According to r2SCAN meta-GGA, LuMg3 (R3m) has a computed band gap of 0.0 eV.

At the r²SCAN+U, scaled to measurement level, tetragonal Li5Lu5Mg2O12 (I-4m2) (ion: Mn2+) shows an energy of Mn²⁺'s emission from r2SCAN+U of 1.84 eV.